Computed values

crystal; space group; method; V/N [Å³ per atom]
Ti2SnSe6; #12; rev-vdW-DF2; 23.9
WTeO6; #123; PET-OMAD-S (machine-learned potential); 14.3